DFT results

alpha-As2Te3 [C2/m], germanium replacing arsenic, Wyckoff position 4i, 6-fold coordinated by Te, average bond length 2.87 Å; HSE; nearest-neighbour Ge–Te distance, charge state +1 2.56 angstrom; Ge off-site displacement, q = +1 0.93 angstrom; nearest-neighbour Ge–Te distance, charge state 0 2.75 angstrom; Ge off-site displacement, q = 0 0.02 angstrom; nearest-neighbour Ge–Te distance, charge state -1 2.81 angstrom; Ge off-site displacement, q = -1 0.08 angstrom
zinc-blende ZnTe, germanium replacing zinc; HSE; nearest-neighbour Ge–Te distance, charge state +2 2.62 angstrom; Ge off-site displacement, q = +2 0.02 angstrom; nearest-neighbour Ge–Te distance, charge state +1 2.70 angstrom; Ge off-site displacement, q = +1 0.03 angstrom; nearest-neighbour Ge–Te distance, charge state 0 2.78 angstrom; Ge off-site displacement, q = 0 0.27 angstrom